[transition-state theory on optB88-vdW//r2SCAN+rVV10 (no better than guessing on published processes)] bare Ru(10-10) versus amorphous Si3N4 with 4.3 NH2 and 4.3 NH per nm², initial uptake of MoF6 with no inhibitor, precursor supplied at 10 Pa (remark: r2SCAN+rVV10 missed its lab check on sticking probabilities; first steps on ideal surfaces, not a film's selectivity; one patch of a glass that a learned potential made; the slab has a lower form; this approach missed its lab check on selectivity; uptake on Ru(10-10) may be too high): log10[uptake rate on Ru(10-10) / uptake rate on Si3N4] at 250 °C = 0.5, log10[uptake rate on Ru(10-10) / uptake rate on Si3N4] at 400 °C = 1.8